compound & case & functional & remark & result \\
\hline
Rh(111) with one Rh atom 2.2 Å below the surface replaced by Sn & - & r2SCAN+rVV10 on rescaled rev-vdW-DF2 geometries & the same calculation in rev-vdW-DF2 missed its lab check on pure metals; the slab may have a lower magnetic state & substitution energy (Sn taken from solid α-Sn, Rh returned to solid Rh) -0.84 eV; segregation energy (from the like site 4.3 Å deep, negative if this site is favored) -0.29 eV \\
Cu_Si in TaSi$_{2}$(10$\bar{1}$2) (Si termination, depth 4.2 Å) & - & RPBE on rescaled rev-vdW-DF2 geometries & the same calculation in rev-vdW-DF2 missed its lab check on pure metals & substitution energy (Cu taken from solid Cu, Si returned to solid Si) 1.26 eV \\
In in place of one Ni atom 0.7 Å below the Ni-terminated δ-Ni2Si(100) surface & axes b < a < c, In relaxes off the site & r2SCAN+rVV10 on rescaled rev-vdW-DF2 geometries & the same calculation in rev-vdW-DF2 missed its lab check on pure metals; the clean slab may be magnetic & substitution energy (In taken from gaseous InH3 minus 3/2 H2, Ni returned to ferromagnetic solid Ni) -2.05 eV \\
RhAl(110) slab with one Ni atom substituted at the Rh site 4.3 Å below its Al/Rh-terminated surface & - & RPBE on rescaled rev-vdW-DF2 geometries & the same calculation in rev-vdW-DF2 missed its lab check on pure metals & substitution energy (Ni taken from ferromagnetic solid Ni, Rh returned to solid Rh) 1.08 eV \\
substitutional Si at a lattice site 2.3 Å below the stepped Mo(321) surface & - & BEEF-vdW on rescaled rev-vdW-DF2 geometries & the same calculation in rev-vdW-DF2 missed its lab check on pure metals & substitution energy (Si taken from solid Si, Mo returned to solid Mo) -0.38 eV; segregation energy (from the like site 4.0 Å deep, negative if this site is favored) -0.01 eV \\
Mo substituting for W in amorphous W$_{36}$Si$_{14}$N$_{50}$ & mean over sites & PBEsol on r2SCAN geometries & not checked against measurements; a learned potential made the glass & substitution energy (against bulk Mo and bulk W) -0.30 eV \\
Br_Si in ZrSi$_{2}$(021) (Si termination, depth 5.6 Å) & axes c < a < b & rev-vdW-DF2 & this method missed its lab check on pure metals & substitution energy (Br taken from gaseous HBr minus ½ H2, Si returned to solid Si) 2.24 eV \\
Ti substituting for W in amorphous W$_{2}$N & mean over sites & PBEsol on r2SCAN geometries & not checked against measurements; a learned potential made the glass & substitution energy (against bulk Ti and bulk W) -1.05 eV \\
Pt_Si in NiSi$_{2}$(111) (Si termination, depth 1.4 Å) & - & RPBE on rescaled rev-vdW-DF2 geometries & the same calculation in rev-vdW-DF2 missed its lab check on pure metals & substitution energy (Pt taken from solid Pt, Si returned to solid Si) -0.38 eV; segregation energy (from the like site 4.6 Å deep, negative if this site is favored) 0.27 eV \\
Ir on Ta's site in amorphous Ru37Ta37N26 & mean over sites & PBEsol on r2SCAN geometries & not checked against measurements; a learned potential made the glass; only 2 sites gave a value & substitution energy (against bulk Ir and bulk Ta) 1.88 eV \\
Mo in place of one Al atom 4.4 Å below the Al/Ir-terminated IrAl(110) surface & - & RPBE on rescaled rev-vdW-DF2 geometries & the same calculation in rev-vdW-DF2 missed its lab check on pure metals & substitution energy (Mo taken from solid Mo, Al returned to solid Al) 3.31 eV \\
Si-terminated tetragonal WSi$_{2}$(112) surface with one Si atom at 0.5 Å depth replaced by N & N relaxes off the site & RPBE on rescaled rev-vdW-DF2 geometries & the same calculation in rev-vdW-DF2 missed its lab check on pure metals & substitution energy (N taken from gaseous NH3 minus 3/2 H2, Si returned to solid Si) 2.12 eV; segregation energy (from the like site 4.4 Å deep, negative if this site is favored) -2.28 eV \\
substitutional Al at a lattice site 0.8 Å below the stepped Ru(10$\bar{1}$5) surface & - & r2SCAN+rVV10 on rescaled rev-vdW-DF2 geometries & the same calculation in rev-vdW-DF2 missed its lab check on pure metals & substitution energy (Al taken from solid Al, Ru returned to solid Ru) -1.72 eV; segregation energy (from the like site 3.9 Å deep, negative if this site is favored) -0.91 eV \\
substitutional Mo at the Ni site 1.6 Å below the Ni/Si-terminated NiSi(010) surface & axes b < a < c & r2SCAN+rVV10 on rescaled rev-vdW-DF2 geometries & the same calculation in rev-vdW-DF2 missed its lab check on pure metals & substitution energy (Mo taken from solid Mo, Ni returned to ferromagnetic solid Ni) 1.16 eV; segregation energy (from the like site 5.0 Å deep, negative if this site is favored) -0.65 eV \\
one titanium atom incorporated at the ruthenium lattice site 2.2 Å below the ruthenium/silicon-terminated (110) surface of RuSi with the CsCl-type structure & - & RPBE on rescaled rev-vdW-DF2 geometries & the same calculation in rev-vdW-DF2 missed its lab check on pure metals & substitution energy (Ti taken from solid Ti, Ru returned to solid Ru) 0.43 eV; segregation energy (from the like site 4.2 Å deep, negative if this site is favored) -0.57 eV \\
one Mo atom filling a single Co vacancy 3.8 Å beneath the Si-terminated (111) facet of CoSi$_{2}$ & - & RPBE on rescaled rev-vdW-DF2 geometries & the same calculation in rev-vdW-DF2 missed its lab check on pure metals; the thin clean slab is slightly more stable with its upper planes slid; a whole plane shifted sideways, so it may depend on the slab's size & substitution energy (Mo taken from solid Mo, Co returned to ferromagnetic solid Co) 2.10 eV \\
Al(111) with one Al atom 4.7 Å below the surface replaced by W & - & rev-vdW-DF2 & this method missed its lab check on pure metals & substitution energy (W taken from solid W, Al returned to solid Al) -0.35 eV \\
Ir(111) with one Ir atom 4.4 Å below the surface replaced by Br & - & RPBE on rescaled rev-vdW-DF2 geometries & the same calculation in rev-vdW-DF2 missed its lab check on pure metals & substitution energy (Br taken from gaseous HBr minus ½ H2, Ir returned to solid Ir) 5.33 eV \\
Si-terminated tetragonal MoSi$_{2}$(112) surface with one Si atom at 0.5 Å depth replaced by Sn & - & BEEF-vdW on rescaled rev-vdW-DF2 geometries & the same calculation in rev-vdW-DF2 missed its lab check on pure metals & substitution energy (Sn taken from solid α-Sn, Si returned to solid Si) 0.17 eV; segregation energy (from the like site 4.4 Å deep, negative if this site is favored) -1.82 eV \\
one F atom filling a single Cu vacancy 3.5 Å beneath the Al-terminated (001) facet of CuAl$_{2}$ (θ) & F relaxes off the site & RPBE on rescaled rev-vdW-DF2 geometries & the same calculation in rev-vdW-DF2 missed its lab check on pure metals & substitution energy (F taken from gaseous HF minus ½ H2, Cu returned to solid Cu) 1.15 eV \\
substitutional Ga at the Al site 4.2 Å below the Al/Ru-terminated RuAl(110) surface & - & BEEF-vdW on rescaled rev-vdW-DF2 geometries & the same calculation in rev-vdW-DF2 missed its lab check on pure metals & substitution energy (Ga taken from gaseous GaH3 minus 3/2 H2, Al returned to solid Al) -0.61 eV \\
In-doped Cu(100) (one substitutional In in the topmost layer) & - & rev-vdW-DF2 & this method missed its lab check on pure metals & substitution energy (In taken from gaseous InH3 minus 3/2 H2, Cu returned to solid Cu) -2.84 eV; segregation energy (from the like site 5.4 Å deep, negative if this site is favored) -1.09 eV \\
one silicon atom incorporated at the iridium lattice site 0.6 Å below the IrSi (011) surface terminated by silicon & axes b < a < c, Si relaxes off the site & rev-vdW-DF2 & this method missed its lab check on pure metals; metastable, as the impurity lies lower away from the site & substitution energy (Si taken from solid Si, Ir returned to solid Ir) 0.67 eV \\
substitutional Al (Si site, 4.2 Å deep) in Si-terminated RhSi(011) (MnP prototype) & axes b < a < c & rev-vdW-DF2 & this method missed its lab check on pure metals & substitution energy (Al taken from solid Al, Si returned to solid Si) 0.22 eV \\
Ge in place of one Pt atom 4.0 Å below the Si-terminated PtSi(011) surface & axes b < a < c & rev-vdW-DF2 & this method missed its lab check on pure metals & substitution energy (Ge taken from solid Ge, Pt returned to solid Pt) 3.08 eV \\
Ir substituting for Ru in amorphous Ru$_{70}$Ta$_{30}$ & mean over sites & PBEsol on r2SCAN geometries & not checked against measurements; a learned potential made the glass & substitution energy (against bulk Ir and bulk Ru) -0.41 eV \\
one niobium atom incorporated on the titanium sublattice of C54-type TiSi$_{2}$ at 1.8 Å below the silicon-terminated (111) face & axes a < b < c & r2SCAN+rVV10 on rescaled rev-vdW-DF2 geometries & the same calculation in rev-vdW-DF2 missed its lab check on pure metals; the clean surface is partly reconstructed & substitution energy (Nb taken from solid Nb, Ti returned to solid Ti) 0.14 eV \\
Ag substituting for Ta in amorphous Ta$_{50}$N$_{32}$O$_{18}$ & mean over sites & r2SCAN & not checked against measurements; a learned potential made the glass & substitution energy (against bulk Ag and bulk Ta) 2.13 eV \\
single In-for-Si substitution in the terminating Si plane of NbSi$_{2}$(10$\bar{1}$2) & - & RPBE on rescaled rev-vdW-DF2 geometries & the same calculation in rev-vdW-DF2 missed its lab check on pure metals & substitution energy (In taken from gaseous InH3 minus 3/2 H2, Si returned to solid Si) -1.14 eV; segregation energy (from the like site 4.1 Å deep, negative if this site is favored) -1.44 eV \\
Al$_{3}$Sc(111) slab with one Pd atom substituted at the Sc site 2.6 Å below its Al/Sc-terminated surface & - & RPBE on rescaled rev-vdW-DF2 geometries & the same calculation in rev-vdW-DF2 missed its lab check on pure metals & substitution energy (Pd taken from solid Pd, Sc returned to solid Sc) 0.55 eV; segregation energy (from the like site 4.9 Å deep, negative if this site is favored) -0.51 eV \\
B in place of one Si atom in the top plane of the Si/Ti-terminated TiSi(210) surface & axes b < c < a & RPBE on rescaled rev-vdW-DF2 geometries & the same calculation in rev-vdW-DF2 missed its lab check on pure metals & substitution energy (B taken from gaseous BH3 minus 3/2 H2, Si returned to solid Si) 0.38 eV; segregation energy (from the like site 5.0 Å deep, negative if this site is favored) 0.69 eV \\
single Sb-for-Al substitution in the surface plane of NiAl(110) with mixed Al/Ni termination & - & rev-vdW-DF2 & this method missed its lab check on pure metals & substitution energy (Sb taken from gaseous SbH3 minus 3/2 H2, Al returned to solid Al) -1.43 eV; segregation energy (from the like site 4.2 Å deep, negative if this site is favored) -2.07 eV \\